compound, space group, theory, volume [Å³ per atom]
KAuS2, "Pmmm, no. 47", HSEsol, 25.6